Computed values

At the r2SCAN+D3(BJ) level, C10H8I2N2Pt (C2/c) (at 4 GPa) shows a longest N bond length in the first coordination shell of 1.357 Å and a dilatation ΔV/V of -15.99 %.

At the HSE06+D3 level, C26H8F4N4S2 (P21/c) (at 1.5 GPa) shows a longest N bond length in the first coordination shell of 1.156 Å and a dilatation ΔV/V of -9.589 %.

At the HSE06 hybrid DFT level, Al8N4AsP3 (Cm) (+1.5% uniaxial strain along [010]) shows a longest N bond length in the first coordination shell of 2.045 Å and a mean transverse strain ε_trans of -0.252 %.

At the DFT (PBEsol) level, Hf2TiCrN4 (Pmm2) (+0.8% biaxial strain in the (100) plane) shows a longest N bond length in the first coordination shell of 2.253 Å and a lattice strain perpendicular to the (100) planes of -0.473 %.

According to HSE06 hybrid DFT, Sr5N2Se2 (C2/m) (at 8 GPa) has a longest N bond length in the first coordination shell of 2.742 Å and a dilatation ΔV/V of -12.76 %.

At the r2SCAN+D3(BJ) level, C8H8BrNO2 (P21) (at 1 GPa) shows a longest N bond length in the first coordination shell of 1.012 Å.

According to r2SCAN meta-GGA, Mg4Mo3WN8 (Imm2) (-2% biaxial strain in the (001) plane) has a longest N bond length in the first coordination shell of 2.144 Å and a lattice strain perpendicular to the (001) planes of 0.940 %.

According to r2SCAN meta-GGA, HfZr2N (Cmc21) (-3% biaxial strain in the (010) plane) has a longest N bond length in the first coordination shell of 2.343 Å and a lattice strain perpendicular to the (010) planes of 2.261 %.

At the HSE06+D3 level, N (C2221) (at 2 GPa) shows a longest N bond length in the first coordination shell of 1.101 Å and a dilatation ΔV/V of -21.22 %.

At the HSE06 hybrid DFT level, disodium cyanamide (C2/m) (+2% biaxial strain in the (001) plane) shows a longest N bond length in the first coordination shell of 1.232 Å and a lattice strain perpendicular to the (001) planes of -1.737 %.

At the r2SCAN+D3(BJ) level, GaAlNBi (Pmn21) (+3.6% biaxial strain in the (010) plane) shows a longest N bond length in the first coordination shell of 2.025 Å and a lattice strain perpendicular to the (010) planes of -2.491 %.

According to HSE06+D3, C2H5N11O2 (P-1) (at 3 GPa) has a longest N bond length in the first coordination shell of 1.346 Å and a dilatation ΔV/V of -12.35 %.

At the rVV10 level, C19H15NO6S4 (P-1) shows a longest N bond length in the first coordination shell of 1.464 Å.

At the HSE06 hybrid DFT level, La4N2O3 (C2/m) (+1.6% biaxial strain in the (001) plane) shows a longest N bond length in the first coordination shell of 2.369 Å and a lattice strain perpendicular to the (001) planes of -1.547 %.

According to HSE06+D3, C6H4BrNO (P21/c) (at 2 GPa) has a longest N bond length in the first coordination shell of 1.338 Å and a dilatation ΔV/V of -13.10 %.

According to r2SCAN meta-GGA, TaNb3As2N2 (Cm) (at 3 GPa) has a longest N bond length in the first coordination shell of 2.360 Å and a dilatation ΔV/V of -1.294 %.